Simulation summary

bare Ru(0001) vs. a-SiO2 (4.1 OH/nm²), initial uptake of bis(ethylcyclopentadienyl)ruthenium after the inhibitor 2,2,6,6-tetramethyl-3,5-heptanedione (enol) (100 Pa; a full layer wherever it stays), precursor at 10 Pa
functional: transition-state theory on optB88-vdW//r2SCAN+rVV10 (no better than guessing on published processes)
remark: r2SCAN+rVV10 missed its lab check on sticking probabilities; first steps on ideal surfaces, not a film's selectivity; one patch of a glass that a learned potential made; the slab has a lower form; this approach missed its lab check on selectivity; uptake on Ru(0001) is rough; uptake on SiO2 may be too low
log10 of the uptake rate on Ru(0001) over that on SiO2 (250 °C): 14.7
log10 of the uptake rate on Ru(0001) over that on SiO2 (350 °C): 12.0